{"formula": "ordered Ge0.4375Si0.5625", "sg": "No. 6", "case": "600 K", "xc": "DFT (r2SCAN)", "median free path ℓ of the phonons that carry heat [nm]": 270, "median speed of heat-carrying phonons [km/s]": 3.3, "median τ of heat-carrying phonons [ps]": 67}
{"formula": "Ca(BF4)2", "sg": "No. 12", "case": "electron transport", "xc": "HSE06 + SOC", "peak thermoelectric power factor per relaxation time at 300 K [×10¹⁰ W/(m K² s)]": 3.5, "peak thermoelectric power factor per relaxation time at 600 K [×10¹⁰ W/(m K² s)]": 9.5, "peak thermoelectric power factor per relaxation time at 900 K [×10¹⁰ W/(m K² s)]": 17}
{"formula": "Ga2CrMoO6", "sg": "No. 15", "case": "300 K", "xc": "r²SCAN+U", "lattice contribution to the thermal conductivity along a within one grain of size 100 nm [W m⁻¹ K⁻¹]": 8.0, "lattice contribution to the thermal conductivity along b within one grain of size 100 nm [W m⁻¹ K⁻¹]": 9.8, "intragrain lattice thermal conductivity along c for a grain size of 100 nm [W m⁻¹ K⁻¹]": 14}
{"formula": "Er2O2(CN2)", "sg": "No. 164", "xc": "DFT (r2SCAN)", "root-mean-square displacement of Er along one axis at 0 K [Å]": 0.029, "root-mean-square displacement of C along one axis at 0 K [Å]": 0.057, "root-mean-square displacement of O along one axis at 0 K [Å]": 0.051, "root-mean-square displacement of N along one axis at 0 K [Å]": 0.063}
{"formula": "Ba5Bi2O10", "sg": "No. 9", "xc": "DFT (r2SCAN)", "elastic modulus c46 [GPa]": 1.6}
{"formula": "La3YV4O16", "sg": "C222", "case": "at 300 K", "xc": "DFT (r2SCAN)", "lattice contribution to the thermal conductivity along a within one grain of size 100 nm [W m⁻¹ K⁻¹]": 4.7, "lattice contribution to the thermal conductivity along b within one grain of size 100 nm [W m⁻¹ K⁻¹]": 3.6, "intragrain lattice thermal conductivity along c for a grain size of 100 nm [W m⁻¹ K⁻¹]": 3.5}
{"formula": "LaMg3Bi3", "sg": "R-3", "xc": "HSE06 + SOC", "intrinsic S at T = 300 K (DOS scattering model) [μV K⁻¹]": 773, "intrinsic S at T = 600 K (DOS scattering model) [μV K⁻¹]": 406, "intrinsic S at T = 900 K (DOS scattering model) [μV K⁻¹]": 278}
{"formula": "Ag2HgGeTe2Se2", "sg": "No. 42", "xc": "r²SCAN + SOC", "remark": "The undoped crystal's own electrons and holes change the coefficient by 10 μV/K or more up to 10¹⁹ per cm³ at 300 K, up to 10²⁰ at 600 K and up to 10²⁰ at 900 K, and the second set's often at heavier doping and lower temperature too. Those values, of which some even have their sign reversed, hang on the overlap, and on giving electrons and holes the same relaxation time. r2SCAN can close a real gap. HSE06 gives these bands a gap of 0.20 eV", "undoped thermopower at 300 K with ∇T along c [μV K⁻¹]": -80, "undoped thermopower at 600 K with ∇T along c [μV K⁻¹]": -86, "undoped thermopower at 900 K with ∇T along c [μV K⁻¹]": -94}